DFT results

a Si dangling bond (backed by three O) with As in place of the Si near the interface of SiO2 on Si(001), 3.1 Å into the amorphous SiO2 from interface 1
functional: HISS
remark: one site in one model; shallow levels aren't counted
stable charge across the gap of Si: 0.00 e